Calculated properties

Crystal & Case & Theory & Remark & Result \\
\hline
the reaction Mo(C6H6)* → Mo* + C6H6* on Mo(110) precovered with 10.7 O per nm² & 1.12 nm² cell & optB88-vdW//rev-vdW-DF2 & the same calculation in rev-vdW-DF2 missed its lab check on clean surfaces' barriers; the layer rearranges into a higher form than its reference, and a lower one may exist; the layer has a lower arrangement that the search missed; only an estimate, as no saddle converged & reverse barrier height, E_b,rev, from products at infinite separation on the surface 1.02 eV \\
conversion of surface-bound H2 to 2 H adatoms on the Ru(10-15) facet with an EtCp surface density of 2.4 per nm² & simulation cell of 1.69 nm² in the surface plane & rev-vdW-DF2 & this method missed its lab check on clean surfaces' barriers & reverse barrier height, E_b,rev, from products at infinite separation on the surface 0.81 eV; apparent activation barrier, referenced to the gas-phase reactant -0.23 eV \\
the reaction CHC* → C2* + H* on Co/Si-terminated CoSi(100) precovered with 13.7 Si per nm² & 1.17 nm² cell & r2SCAN+rVV10//rev-vdW-DF2 & the same calculation in rev-vdW-DF2 missed its lab check on clean surfaces' barriers; the surface itself rearranges; the layer rearranges into a higher form than its reference, and a lower one may exist; the slab's lower magnetic state isn't used & reverse barrier height, E_b,rev, from products at infinite separation on the surface 1.27 eV \\
scission of surface-bound CCHCHCCHC into surface-bound CCHCHC and CHC on Rh(111) predosed with N to 4.0 atoms/nm² & simulation cell of 1.01 nm² in the surface plane & optB88-vdW//rev-vdW-DF2 & the same calculation in rev-vdW-DF2 missed its lab check on clean surfaces' barriers & reverse barrier height, E_b,rev, from products at infinite separation on the surface 1.11 eV; transition-state destabilization relative to the clean surface, both energies referenced to the gas (positive = less stable) 0.86 eV \\
C2H4* → CH2CH* + H* on Ir(111) precovered with 3.9 C/nm² & simulation cell of 1.03 nm² in the surface plane & r2SCAN+rVV10//rev-vdW-DF2 & the same calculation in rev-vdW-DF2 missed its lab check on clean surfaces' barriers; the layer rearranges into a lower form than its reference; the search may have missed a lower arrangement of the layer & reverse barrier height, E_b,rev, from products at infinite separation on the surface 0.38 eV \\
reaction OH* → H* + O* on Si-terminated tetragonal MoSi2(112) precovered with 14.5 O per nm² & simulation cell of 1.24 nm² in the surface plane & optB88-vdW//rev-vdW-DF2 & the same calculation in rev-vdW-DF2 missed its lab check on clean surfaces' barriers; the surface itself rearranges; the layer has a lower arrangement that the search missed; counts from the reactant's rearranged layer; the top may be too high, as its layer is in a higher form than the reactant's; may include a further rebuilding of the surface & reverse barrier height, E_b,rev, from products at infinite separation on the surface 1.76 eV \\
the reaction NiCl* → Ni* + Cl* on Al/Ni-terminated NiAl(110) precovered with 6.4 CH per nm² & 0.94 nm² cell & RPBE//rev-vdW-DF2 & the layer rearranges into a lower form than its reference; the surface itself rearranges; the layer has a lower arrangement that the search missed; counts from the reactant's rearranged layer & reverse barrier height, E_b,rev, from products at infinite separation on the surface 0.63 eV \\